According to PBEsol, a neutral vacancy on the aluminum sublattice (VAl) (next to 3 As and 1 P) in Al3AsP2 (P3m1, No. 156) (supercell size: 24 atoms, reference: pure elements) (remark: doubtful) has a formation energy of 3.87 eV.

At the PBEsol level, a neutral B interstitial in YB6 (Pm-3m) (28-atom cell, Y-rich) shows a formation energy of 3.91 eV.

According to LDA, a neutral vacancy on the barium sublattice (VBa) in BaSrTi2O6 (P4mm, No. 99) (supercell size: 40 atoms, reference: pure elements) (remark: doubtful: it includes the strain energy of another functional's geometry) has a formation energy of 9.52 eV.

At the PBEsol level, neutral interstitial arsenic (As_i) in zinc-blende AlAs (54-site supercell, μ_As at the As-rich limit) (remark: doubtful: it includes the strain energy of another functional's geometry) shows a formation energy of 3.11 eV.

According to r2SCAN, a neutral vacancy on the barium sublattice (VBa) in BaPtZnGa (R3m, No. 160) (supercell size: 32 atoms, reference: pure elements) (remark: doubtful: it includes the strain energy of another functional's geometry) has a formation energy of 2.09 eV.

According to PET-OMat-S (machine-learned potential), a neutral H interstitial in Ge3STe2 (Cm) (24-atom cell, from the pure elements) has a formation energy of 0.83 eV.

At the r2SCAN level, neutral antisite lead on the silicon sublattice (PbSi) (site 5 of 5) in PbSi5C6 (P3m1, No. 156) (supercell size: 36 atoms, reference: pure elements) (remark: doubtful: it includes the strain energy of another functional's geometry) shows a formation energy of 3.75 eV.

According to PBE, a neutral vacancy on the nitrogen sublattice (VN) in HfNbCN (R3m, No. 160) (supercell size: 28 atoms, reference: pure elements) (remark: doubtful: it includes the strain energy of another functional's geometry) has a formation energy of 2.38 eV.

At the PBEsol level, neutral antisite boron on the gallium sublattice (BGa) in calcite-type GaBO3 (R-3c, No. 167) (supercell size: 40 atoms, reference: pure elements) (remark: doubtful: it includes the strain energy of another functional's geometry) shows a formation energy of 1.33 eV.

At the r2SCAN level, a neutral vacancy on the silicon sublattice (VSi) (next to 3 Nb, 5 Si and 2 W) in NbWSi4 (Cmmm, No. 65) (supercell size: 36 atoms, reference: pure elements) (remark: doubtful: it includes the strain energy of another functional's geometry) shows a formation energy of 3.01 eV.

According to PBEsol, a neutral vacancy on the titanium sublattice (VTi) in TiTaNbC3 (I4mm, No. 107) (supercell size: 30 atoms, reference: pure elements) has a formation energy of 6.30 eV.

According to PBEsol, a neutral carbon interstitial (C_i) in RuCuAg (I4mm, No. 107) (supercell size: 27 atoms, reference: pure elements) has a formation energy of 3.61 eV.

According to r2SCAN, a neutral vacancy on the indium sublattice (VIn) in InAlAsP (Pmm2, No. 25) (supercell size: 32 atoms, reference: pure elements) (remark: doubtful: it includes the strain energy of another functional's geometry) has a formation energy of 4.20 eV.

At the RPBE level, a neutral Ge vacancy (site 3 of 3) in Ge3Si3N8 (Pm) (28-atom cell, from the pure elements) (remark: doubtful: it includes the strain energy of another functional's geometry) shows a formation energy of 8.46 eV.

According to PET-OMAD-S (machine-learned potential), a neutral hydrogen interstitial (H_i) in Sn6Ge5Si (P1, No. 1) (supercell size: 24 atoms, reference: pure elements) has a formation energy of 0.83 eV.

At the PET-MAD-S 1.6 (machine-learned potential) level, a neutral vacancy on the sulfur sublattice (VS) (next to 3 Ta) in TaWS2Se2 (P3m1, No. 156) (supercell size: 24 atoms, reference: pure elements) (remark: doubtful: it includes the strain energy of another functional's geometry) shows a formation energy of 3.33 eV.

According to PBE, a neutral vacancy on the germanium sublattice (VGe) (site 4 of 4) in Ge4SnC3 (P3m1, No. 156) (supercell size: 32 atoms, reference: pure elements) (remark: doubtful) has a formation energy of -0.17 eV.

At the MACE-MPA-0 (machine-learned potential) level, a neutral vacancy on the zirconium sublattice (VZr) in Ba3Zr2O7 (I4/mmm, No. 139) (supercell size: 24 atoms, reference: pure elements) shows a formation energy of 15.63 eV.

At the MACE-MPA-0 (machine-learned potential) level, a neutral vacancy on the nickel sublattice (VNi) in Fe2PtNi (Cmmm, No. 65) (supercell size: 32 atoms, reference: pure elements) shows a formation energy of 1.61 eV.

At the r2SCAN+SOC level, a neutral vacancy on the antimony sublattice (VSb) (site 2 of 2) in Ge2BiSbTe5 (P1, No. 1) (supercell size: 36 atoms, reference: pure elements) (remark: doubtful: it includes the strain energy of another functional's geometry) shows a formation energy of 0.57 eV.

According to r2SCAN+D3(BJ), a neutral vacancy on the tantalum sublattice (VTa) (next to 3 C and 1 N) in Ta2CN (P3m1, No. 156) (supercell size: 36 atoms, reference: pure elements) has a formation energy of 3.37 eV.

According to PBE+D3(BJ), neutral interstitial gallium (Ga_i) in InGaSSe (P-6m2, No. 187) (supercell size: 32 atoms, reference: pure elements) (remark: doubtful) has a formation energy of 1.19 eV.

At the PBE+D3(BJ) level, a neutral Si interstitial in tetragonal SiS2 (I-42d) (30-atom cell, Si-rich) (remark: doubtful: it includes the strain energy of another functional's geometry) shows a formation energy of 2.74 eV.

At the PBE+D3 level, a neutral vacancy on the sulfur sublattice (VS) (3-fold site) in InAlS3 (P6_3/mmc, No. 194) (supercell size: 30 atoms, reference: pure elements) (remark: doubtful: it includes the strain energy of another functional's geometry) shows a formation energy of 3.21 eV.